compound, symmetry, case, functional, remark, result
rhombohedral B2PSb, R3m, "Ge replacing P (site 2 of 2), 1 in 18", PBEsol, doubtful, substitutional energy 0.63 eV
body-centered cubic Mo, -, "substitutional Sc, 1 in 32", LDA, doubtful, average DOS within approximately ±0.4 eV of the Fermi level 0.620 states/eV per atom
tetragonal MgPd2Ga, P4/mmm, "neutral Ga vacancy defect, 32-atom cell, from the pure elements", HSE06, doubtful: it includes the strain energy of another functional's geometry, defect formation energy 1.97 eV
trigonal ordered GaSe0.625S0.375, P3m1, "neutral Se vacancy defect (site 2 of 5), 48-atom cell", HSE06+D3(BJ), -, calculated largest E_g near the Fermi energy 1.119 eV; calculated HOMO-LUMO gap 1.119 eV
trigonal NbWMoS6, P3m1, "vanadium replacing Nb, 1 in 4", r²SCAN+D3(BJ), -, average DOS within approximately ±0.4 eV of the Fermi level 0.152 states/eV per atom; spin polarisation near the Fermi level -6.85 %; total spin magnetic moment of the cell 2.192 μB; highest spin magnetic moment among all atomic sites 1.298 μB
Au3Ag7, C2/m, "(100) surface, 7.9 Å film", HSE06, -, work function φ 4.14 eV
tetragonal GdCo9Si2, I4_1/amd, -, GAM, doubtful: it includes the strain energy of another functional's geometry, heat of formation -0.28 eV per atom
tetragonal MgLaYAg, P4mm, "Pb replacing Mg, 1 in 8", BEEF-vdW, -, average DOS within approximately ±0.4 eV of the Fermi level 1.056 states/eV per atom
Be2Mg4TeSe2S3, Cm, -, HSE06, -, heat of formation -1.13 eV per atom
orthorhombic La2ScRh4Ge3, C222, "Bi replacing Ge (8-fold site), 1 in 9", r2SCAN, -, cell parameter a 5.961 angstrom; b-axis lattice constant 5.958 angstrom; lattice parameter c 10.98 angstrom; average nearest-neighbor distance at the 8-coordinate dopant site 2.918 angstrom; relative change in volume per atom 2.019 %
cubic YPo (0 0 1) surface, Fm-3m, 9.4 Å film, HISS, doubtful, work function φ 2.78 eV
hexagonal ScGaAlN3, P6_3mc, "neutral Al vacancy defect, 36-atom cell", mTASK, -, total spin magnetic moment of the cell 3 μB; highest spin magnetic moment among all atomic sites 0.666 μB